Ca3MgO4 [Pm-3m] by MACE-MPA-0 (machine-learned potential) (remark: doubtful: the cell and its end members may not have kept one structure) -> enthalpy of mixing ΔH_mix from the Fm-3m end members CaO and MgO 94.75 meV/atom